Simulation summary

Ti2CrB6 (space group P6/mmm)
functional: r²SCAN
shear modulus: 244 GPa
elastic modulus (E): 552 GPa
ν: 0.13
ρ: 4.73 g/cm^3
B: 245 GPa
universal elastic anisotropy index: 0.17

skutterudite Ir2Sn3Te3
functional: r2SCAN+rVV10
shear modulus: 58.9 GPa
elastic modulus (E): 147 GPa
ν: 0.25
ρ: 9.08 g/cm^3
B: 97.5 GPa
universal elastic anisotropy index: 0.24

HfMn2 (space group P63/mmc)
functional: r²SCAN
shear modulus: 90.8 GPa
elastic modulus (E): 205 GPa
ν: 0.13
ρ: 10.1 g/cm^3
B: 92.9 GPa
universal elastic anisotropy index: 0.01

MoNi4Pd (space group F-43m)
functional: r²SCAN
shear modulus: 118 GPa
elastic modulus (E): 303 GPa
ν: 0.29
ρ: 10.2 g/cm^3
B: 241 GPa
universal elastic anisotropy index: 0.07

Zn4Au2Zr3 (space group #12)
functional: r²SCAN
shear modulus: 52.3 GPa
elastic modulus (E): 137 GPa
ν: 0.31
ρ: 9.86 g/cm^3
B: 118 GPa
universal elastic anisotropy index: 0.73

C12H12N2O4 (space group #2)
functional: r2SCAN+rVV10
shear modulus: 9.6 GPa
elastic modulus (E): 24.8 GPa
ν: 0.30
ρ: 1.53 g/cm^3
B: 14.5 GPa
universal elastic anisotropy index: 7.7

AgNbMoO6 (space group P-31c)
functional: r²SCAN
shear modulus: 27.3 GPa
elastic modulus (E): 74.0 GPa
ν: 0.35
ρ: 5.61 g/cm^3
B: 64.1 GPa
universal elastic anisotropy index: 2.5

Ga4Zn2Ba3 (space group #187)
functional: r²SCAN
shear modulus: 19.9 GPa
elastic modulus (E): 51.0 GPa
ν: 0.28
ρ: 5.28 g/cm^3
B: 38.5 GPa
universal elastic anisotropy index: 0.25

Y2IrPdSi4 (space group Amm2)
functional: r²SCAN
shear modulus: 50.7 GPa
elastic modulus (E): 135 GPa
ν: 0.33
ρ: 6.81 g/cm^3
B: 131 GPa
universal elastic anisotropy index: 0.19

C18H24Au2Cl2N8P2 (space group #2)
functional: r2SCAN+rVV10
shear modulus: 3.3 GPa
elastic modulus (E): 9.1 GPa
ν: 0.38
ρ: 2.40 g/cm^3
B: 12.0 GPa
universal elastic anisotropy index: 3.5

SrFe2P4O14 (space group #2)
functional: r2SCAN+U
shear modulus: 45.4 GPa
elastic modulus (E): 114 GPa
ν: 0.25
ρ: 3.52 g/cm^3
B: 68.9 GPa
universal elastic anisotropy index: 1.3

VAgP2O7 (space group #14)
functional: r2SCAN+U
shear modulus: 45.2 GPa
elastic modulus (E): 117 GPa
ν: 0.29
ρ: 4.19 g/cm^3
B: 91.5 GPa
universal elastic anisotropy index: 0.91